compound; symmetry; system; theory; remark; result
half-Heusler PdTmSb; -; -; DFT-PBEsol; -; "DOS within ~0.4 eV of EF 2.523 states/eV per atom; spin polarization around the Fermi energy -83.23 %; maximum atom-resolved spin moment 1.490 μB"
Sn₂Ni₃Cu₃; No. 187; 1/1 SL; DFT-PBEsol; -; DOS within ~0.4 eV of EF 0.534 states/eV per atom
BiInMnZr₃Hf₃; No. 174; 1/1 SL; v2-sregTM; -; DOS within ~0.4 eV of EF 0.972 states/eV per atom
Co₂RhIrMo₄; No. 129; 2/2 SL; DFT-r2SCAN; -; DOS within ~0.4 eV of EF 0.644 states/eV per atom
Fe2Pt2NiAuCu2; P-4m2; 2 + 2 superlattice; DFT-PBEsol; -; "DOS within ~0.4 eV of EF 0.671 states/eV per atom; spin polarization around the Fermi energy -56.42 %; maximum atom-resolved spin moment 3.069 μB"
NbWSe₄; No. 187; -; GFN1-xTB (tight binding); -; DOS within ~0.4 eV of EF 0.582 states/eV per atom
Al2B2N3Sb; R3m; -; rev-vdW-DF2; -; DOS within ~0.4 eV of EF 0.099 states/eV per atom
CoPdSi2; P21; -; DFT-PBEsol; -; DOS within ~0.4 eV of EF 0.385 states/eV per atom
D022 VNi3; I4/mmm; -; DFT-PBEsol; -; DOS within ~0.4 eV of EF 0.819 states/eV per atom
NiPt₂PdSi₂; No. 156; -; BEEF-vdW; -; DOS within ~0.4 eV of EF 0.310 states/eV per atom
ordered Ta₀.₅Nb₀.₅FeNi₂; No. 123; 1/1 SL; DFT-PBEsol; -; "DOS within ~0.4 eV of EF 0.794 states/eV per atom; spin polarization around the Fermi energy -48.14 %; maximum atom-resolved spin moment 0.850 μB; magnetocrystalline anisotropy per atom (positive favours an easy axis over an easy plane) 0.008 meV atom⁻¹; magnetocrystalline anisotropy energy per unit volume (positive values favor an easy axis) 0.106 MJ/m³; atomic orbital magnetic moment (most magnetic element) 0.036 μB"
ordered Hf₀.₅Ti₀.₅Pd₃; No. 123; 2/2 SL; DFT-HSE06; -; DOS within ~0.4 eV of EF 0.420 states/eV per atom
InAu₃Sb₂; No. 139; -; DFT-PBEsol; -; DOS within ~0.4 eV of EF 0.427 states/eV per atom
tetragonal GeAs; -; -; SOGGA; -; DOS within ~0.4 eV of EF 0.260 states/eV per atom
ordered InSe₀.₅S₀.₅; No. 129; 4/4 SL; DFT (LDA); doubtful: the k-mesh, or the interpolation on it, may be too coarse; DOS within ~0.4 eV of EF 0.417 states/eV per atom
Ti2CdAu; P4mm; 1 + 1 superlattice; DFT-HSE06; doubtful: the average over energy may be far from the value at the Fermi level itself, and can even change the other way; DOS within ~0.4 eV of EF 0.407 states/eV per atom